PBEsol gives wurtzite ZnO with Mg on 66.7% of the cation sites ((0001) film at 0% biaxial strain, one quasi-random Mg32Zn16O48 cell, single domain) (remark: not checked against measurements) a piezoelectric stress constant e33 of 1.61 C/m², a piezoelectric stress constant e31 of -0.66 C/m², a piezoelectric stress constant e15 of -0.43 C/m² and a piezoelectric stress constant e31,f of a clamped thin film of -1.66 C/m².
RPBE on r²SCAN geometries gives aluminum diffusing by the vacancy mechanism in Rh (Fm-3m) (substitutional on the Rh site, paired with V_Rh) (remark: the same calculation in r2SCAN missed its lab check on differences between solutes) an activation energy for diffusion including vacancy formation, thermal equilibrium vacancies of 3.22 eV and an extrinsic diffusion activation energy (fixed vacancy concentration) of 1.46 eV.
LDA gives Ca and Si co-doped wurtzite AlN (8.33% and 8.33% of cation sites, respectively) ((0001)-oriented film at -3% biaxial strain, single Al40Ca4Si4N48 special quasirandom structure, lowest unconstrained polarization-switching path found for 48 formula units) (remark: not checked against measurements) a polarisation switching barrier of 91.5 meV per formula unit.
PBEsol ΔSCF on r²SCAN+rVV10 geometries predicts that a surface Hf atom (bonded to 4 F and 4 O; 2.3 Å below the adsorbate-free surface's top heavy atom) beside intact adsorbed EtOH on fluorinated m-HfO2(-111) at a coverage of 18.3 F atoms nm⁻² (at a coverage of 0.76/nm²) (remark: its lab check passed, but had no case like this; the surface is metastable, as it has a lower form; a bond of the surface opens; less sure for a transition metal in a compound) has a hafnium 4f7/2 core-electron binding energy shift (ΔCEBE) from the same level in the substrate of 1.00 eV.
TASK predicts that oxygen vacancy near the a-SiO2/a-InGaZnO4 interface (interface 2, depth 1.2 Å into a-InGaZnO4, 3 indium neighbors) (remark: one site in one model; the glass itself may hold the carrier; not converged with the cell's size; an unsure charge correction; the same calculation in HSE06 missed its lab check) has an E_t − E_v (0/-2), a-InGaZnO4 of 2.05 eV.
r²SCAN+rVV10 gives W(CO)6 adsorbed on amorphous Al2O3 surface with an OH density of 7.2 nm⁻² (supercell area of 1.11 nm²) (remark: includes a surface proton's move; one patch of a glass that a learned potential made; the slab has a lower form) a supercell dipole moment change due to adsorption, positive when the positive end points to the vacuum of -0.06 e Å, a zero-point energy (ZPE) contribution to the adsorption energy of 0.03 eV and a harmonic adsorption entropy at 250 °C and 1 bar of -180 J/(mol K).
scalar-relativistic PBE0 gives the isolated neutral B–Pb diatomic system (lowest electronic state found, head-on collision, vs. center-of-mass energy) (remark: not checked against measurements) a distance of closest approach r_0 at E = 300 eV of 0.653 Å, a distance of closest approach r_0 at E = 1000 eV of 0.4384 Å and a distance of closest approach r_0 at E = 3000 eV of 0.2859 Å.
r²SCAN+rVV10 predicts that a C atom (in C5H9O2; bonded to 4 C) of reacted tBuCOOH (split into C5H9O2 (on Si) and H (on O)) on dehydrated a-SiO2 (strained, exposed Si sites, 1.4 free OH nm⁻²) (at a coverage of 0.69/nm²) (remark: one small patch, and a learned potential made the glass; the surface is metastable, as it has a lower form; other products may be lower) has a min. C-C bond distance of 1.51 Å, a maximum bond distance r_max(C–C) of 1.54 Å and a height along the surface normal, measured from the adsorbate-free slab's topmost heavy atom of 2.0 Å.